DFT results

When Sr2ZrTiO6 (Amm2) (at 2 GPa) is calculated with LDA+U, the directionally averaged hole effective mass (harmonic mean) is 1.681 m_e. When willemite-II N4Si3 (uniaxial [001] strain of +2.4%) is calculated with GGA-PBE (remark: doubtful), the directionally averaged hole effective mass (harmonic mean) is 1.374 m_e. When C2HfO8Zr (I-4m2, tetragonal) (at 6 gigapascals) is calculated with GGA-PBEsol (remark: doubtful: the k-points may have missed a band edge, or a crossing of bands), the directionally averaged hole effective mass (harmonic mean) is 2.137 m_e. We ran mBJ on Cr3FeO6 (R3, rhombohedral) (remark: doubtful) and found that its directionally averaged hole effective mass (harmonic mean) is 4.073 m_e.